First-principles data

compound, space group, system, functional, result
In₂SiGeO₇, Cm, -, HSE06@PBE, theoretical VBM–CBM gap 4.24 eV
Ti₂NbAl₅, Pmm2, "(100) biaxial strain, ε = -2%", WC, N(E) within ~0.2 eV of EF 0.479 states/eV per atom